Formula  Case  Functional  Remark  Relative energy of the parent bulk polymorph, referenced to bulk monoclinic P21/c [meV per cation]
a free-standing (001) film of 2 cation layers cut from non-polar orthorhombic (Pbcn) Hf0.5Zr0.5O2  indexed on a 5.0 × 5.7 × 5.2 Å cell, Hf and Zr in alternate planes, bare  r2SCAN on r2SCAN+rVV10 geometries  not checked against measurements  107.5
freestanding ZrO2 membrane with (112) faces and 3 cation layers, derived from the tetragonal P42/nmc polymorph  orientation given in the axes of a 3.6 × 3.6 × 5.2 Å cell, both faces clean, constrained to its original symmetry  LDA on r2SCAN+rVV10 geometries  not checked against measurements  54.7
freestanding HfO2 membrane with (110) faces and 6 cation layers, derived from the tetragonal P42/nmc polymorph  hkl in the 3.6 × 3.6 × 5.2 Å cell setting, 1 HCl/26 Å² adsorbed on each face  HSE06 on r2SCAN+rVV10 geometries  not checked against measurements  154.7